DFT results

When the reaction CuCl* → Cu* + Cl* on Al-terminated θ-CuAl2(001) precovered with 6.2 C2H5 per nm² (1.46 nm² cell) is calculated with rev-vdW-DF2 (remark: the layer has a lower arrangement that the search missed; the surface itself rearranges), the Cu-Cl separation at the saddle point for the dissociating bond is 3.23 angstrom, the modulus of the imaginary harmonic frequency of the transition structure on a rigid slab is 37 cm⁻¹, the net charge on the adsorbate at the saddle point (Bader partitioning) is -1.08 e and the E_ZPE(TS) − E_ZPE(IS) is -0.01 eV.